- C54 RuAl₂, uniaxially strained by +1.5% along [010]: rev-vdW-DF2 (remark: doubtful: the gap is so narrow that the bands may be crossed or inverted) theoretical smallest direct gap 1.181 eV
- B1 CdO, ε_biax = +2.4% in the (001) plane: HISS (remark: doubtful) theoretical smallest direct gap 3.210 eV [observed: unstrained CdO (Fm-3m): smallest direct gap 2.28 eV]